First-principles data

Sr3Os2O9 [#166] was studied in r²SCAN, where its heat of formation equals -2.13 eV atom⁻¹.
TlSr2PuBr8 [#10] was studied in r2SCAN+rVV10, where its absolute local spin moment on Pu including SOC equals 4.64 Bohr magnetons and its total spin moment M_spin with spin–orbit coupling (SOC) equals 4.86 μB per formula unit.
La2CrN3 [#71] was studied in r²SCAN, where its mean atomic volume equals 15.3 Å3/atom.
Ni8Pd6Cu [P-1] was studied in r²SCAN, where its Ni 3d partial density of states at the Fermi level per eV per Ni atom equals 1.02, its Pd 4d partial density of states at the Fermi level per eV per Pd atom equals 0.53 and its Cu 3d partial density of states at the Fermi level per eV per Cu atom equals 0.22.